Calculated properties

## tetragonal Ir₄Mn₅ (I4/mmm, No. 139)
HSE12s results
remark: not the ground state
calculated band gap: 0.00 eV

## V2RuPt (Cmmm)
GGA-PBEsol results
energy of formation: -0.41 eV/atom

## trigonal Ce₂Cl₂Ge (P3̄m1, No. 164), at 2 GPa
PBEsol+SOC results
density of states within about 0.2 eV of the Fermi level: 2.980 states/eV per atom
largest spin moment on one atom: 0.752 μB
largest orbital moment on one atom, in size: 0.691 μB

## rhombohedral CuV₃Zr₂ (R3̄m, No. 166)
PET-OMat-S (machine-learned potential) results
lowest optical phonon at the zone centre (negative if imaginary): 142.1 cm⁻¹

## trigonal NiTi (P31m, No. 157), +1% uniaxial strain along [0001]
PET-OMat-S (machine-learned potential) results
energy relative to the unstrained cell: 0.356 meV/atom
uniaxial stress, positive in tension: 0.855 GPa

## BePbSn2As4 (I-4)
GGA-PBEsol results
volume: 27.0 Å³/atom

## trigonal Al₄As₆BGa (P3m1, No. 156)
PET-MAD-S 1.6 (machine-learned potential) results
elastic constant C44: 39.60 GPa
Poisson's ratio (Hill average): 0.250
Vickers hardness (empirical estimate): 6.653 GPa
longitudinal speed of sound in a polycrystal: 5.652 km/s
transverse speed of sound in a polycrystal: 3.265 km/s
elastic Debye temperature: 388.9 K

## orthorhombic CaMn₂O₅ (Pmmn, No. 59), on the lattice of CaV2O5
PBEsol+DMFT results
largest lasting moment of a d shell in the paramagnet: 2.850 μB
largest instantaneous moment of a d shell: 3.071 μB

## rhombohedral Al₃In₂NP₄ (R3m, No. 160)
r²SCAN results
remark: doubtful: the gap is so narrow that the bands may be crossed or inverted
calculated smallest direct gap: 0.141 eV

## rhombohedral AsCa₂Ni₃ (R3̄m, No. 166)
PET-OMat-S (machine-learned potential) results
elastic constant C44: 25.20 GPa
Poisson's ratio (Hill average): 0.309
longitudinal speed of sound in a polycrystal: 4.828 km/s
transverse speed of sound in a polycrystal: 2.537 km/s
elastic Debye temperature: 334.3 K

## cubic Ir₇Zr (Fm3̄m, No. 225), -2% uniaxial strain along [110]
PET-OMat-S (machine-learned potential) results
volume: 14.9 Å³/atom

## rhombohedral RhSe₂Tl (R3̄m, No. 166), on the lattice of KRhSe2
GGA-PBEsol results
bulk modulus: 56 GPa

## monoclinic ordered Sc₀.₇₅Al₀.₂₅N (P2/m, No. 10), +1.5% biaxial strain in the (100) plane
PET-OMAD-S (machine-learned potential) results
energy relative to the unstrained cell: 6.443 meV/atom
mean in-plane stress, positive in tension: 6.422 GPa

## TaZn8 (I4/mmm)
TM results
density of states within about 0.2 eV of the Fermi level: 0.289 states/eV per atom

## Cs2SnCl2At2 (I4/mmm), at 1 GPa
r²SCAN results
mean electron mass: 0.26 m_e

## ZnSnSb2 (I-42d), -2% biaxial strain in the (110) plane
HSE06 results
volume: 30.8 Å³/atom

## trigonal ordered In₀.₅Ga₀.₅P₀.₅Sb₀.₅ (P3m1, No. 156)
SCAN results
calculated band gap: 0.16 eV

## monoclinic ordered Sn₀.₂Ge₀.₈Te (Cm, No. 8), +2% uniaxial strain along [100]
GGA-PBEsol results
volume: 27.5 Å³/atom

## tetragonal CuIn₂KSe₄ (I4̄2m, No. 121)
MACE-MPA-0 (machine-learned potential) results
volume: 30.6 Å³/atom

## rhombohedral FeHgLa₂O₆ (R3̄, No. 148), R-3 order with 57% unlike pairs
SOGGA11 results
remark: doubtful
net moment: 0.20 μB/atom

## orthorhombic AgAlCuNi (Pmmm, No. 47), +2% biaxial strain in the (001) plane
mBEEF results
volume: 13.2 Å³/atom

## gamma-TeO2 (P212121), +4.5% shear strain between [010] and [100]
HSE06 results
mean distance to the nearest neighbour: 1.862 Å
shortest distance from Te to its first shell of neighbours: 1.849 Å
longest distance from Te to its first shell of neighbours: 2.150 Å

## orthorhombic Fe₃NiO₆ (Cmmm, No. 65), -1.5% uniaxial strain along [001]
HSE06 results
remark: doubtful: the k-mesh, or the interpolation on it, may be too coarse
net moment: 0.54 μB/atom

## BaPbHgO2Cl2 (Cm)
r²SCAN results
remark: doubtful: two programs disagree under PBEsol
hole mass (harmonic mean over directions): 2.294 m_e

## Ba3RuFe2O9 (P-3m1)
LDA results
net moment: 0.61 μB/atom

## orthorhombic BiInO₃ (Pna2₁, No. 33), +1.6% uniaxial strain along [010]
AM05 results
calculated band gap: 2.86 eV

## tetragonal Ba₂Se₄Tc (I4/mmm, No. 139)
vdW-DF3-opt2 results
density of states within about 0.2 eV of the Fermi level: 0.658 states/eV per atom

## cubic AlMn (Pm3̄m, No. 221), -0.5% biaxial strain in the (110) plane
r2SCAN-L results
density of states within about 0.2 eV of the Fermi level: 0.983 states/eV per atom
mean Fermi velocity: 2.707 10⁵ m/s
spin polarisation near the Fermi level: -79.42 %
largest spin moment on one atom: 1.982 μB
energy relative to the unstrained cell: 0.220 meV/atom
mean in-plane stress, positive in tension: -0.867 GPa
experimental value: unstrained AlMn (τ, P4/mmm): ordered moment 1.94 μB (for Mn)

## monoclinic ordered K₀.₄Na₀.₆Br (C2/m, No. 12)
HSE06 results
calculated smallest direct gap: 5.066 eV

## Ag2MgSiO4 (I-4), on the lattice of Ag2CdSiO4
r²SCAN results
mean distance to the nearest neighbour: 1.925 Å
mean distance from the Mg site to its 4 nearest neighbours: 2.013 Å

## tetragonal Ag₄MgP₂ (P4₂/mnm, No. 136)
EV93 results
remark: doubtful
density of states within about 0.4 eV of the Fermi level: 0.118 states/eV per atom

## tetragonal Li₂MoS₄ (I4̄2m, No. 121)
r2SCAN+rVV10 results
energy of formation: -0.98 eV/atom